Q: What does r²SCAN give for MgV2Se4 (space group Fd-3m)?
A: The density of states within about 0.4 eV of the Fermi level is 0.668 states/eV per atom, the spin polarisation near the Fermi level is 99.32 % and the largest spin moment on one atom is 2.010 μB.

Task: estimate the SOGGA result for IrGa (space group Pnma) (remark: doubtful: it relaxed to a cell whose proportions differ from the given one's by over 8%).
Answer: density of states within about 0.4 eV of the Fermi level 0.594 states/eV per atom

Task: estimate the rSCAN result for Nb2MoWSe8 (space group Pm) (+2% biaxial strain in the (001) plane, other dimensions held) (remark: doubtful: the cells may differ in a second way, such as a distortion that only some of them made, so their differences needn't come from the stated change).
Answer: density of states within about 0.4 eV of the Fermi level 0.404 states/eV per atom

Q: What does WC give for Hf3Ta2WN6 (space group P3m1) (+1.5% uniaxial strain along [11-20])?
A: The density of states within about 0.4 eV of the Fermi level is 0.333 states/eV per atom.

Task: estimate the SCAN result for Sc4AsTeSeS (space group Imma) (Imma order with 100% unlike pairs).
Answer: density of states within about 0.4 eV of the Fermi level 0.445 states/eV per atom

Q: What does r²SCAN give for HfTiVTa2C5 (space group Pm) (+0.8% biaxial strain in the (001) plane)?
A: The density of states within about 0.4 eV of the Fermi level is 0.313 states/eV per atom, the energy relative to the unstrained cell is 2.572 meV/atom and the mean in-plane stress, positive in tension is 4.654 GPa.

Task: estimate the AM05 result for Ta5V3N6 (space group C2/m).
Answer: density of states within about 0.4 eV of the Fermi level 0.456 states/eV per atom

Q: What does HSE06 give for HfZr6In (space group Amm2) (+1.6% uniaxial strain along [001])?
A: The density of states within about 0.4 eV of the Fermi level is 0.938 states/eV per atom, the energy relative to the unstrained cell is 2.108 meV/atom and the uniaxial stress, positive in tension is 1.726 GPa.